Computed values

crystal & space group & system & theory & remark & electronic density of states near the Fermi level (within about 0.2 eV) [states/eV per atom] \\
\hline
SnPt2Y2 & P4/mbm, #127 & (100)-oriented surface, 3.8 Å film & HISS+SOC & doubtful & 0.383 \\